Simulation summary

Y<sub>5</sub>PtIn<sub>4</sub> (space group No. 123) by DFT-r2SCAN → states at the Fermi level 0.54 per eV per atom